Computed values

With HSE06, we obtain for the Al_Zn–Ag_Zn complex in wurtzite zinc monoxide [P63mc] (charge +1, spin 1/2, about C1 symmetry, nucleus: Zn with 4 O at 1.96 to 1.99 Å, 3.36 Å from the atom with the most spin) (remark: the isotropic part lacks core polarization) a principal ⁶⁷Zn hyperfine value (smallest in size) of -4.90 MHz, a principal ⁶⁷Zn hyperfine value (middle in size) of -6.87 MHz and a principal ⁶⁷Zn hyperfine value (largest in size) of -7.57 MHz.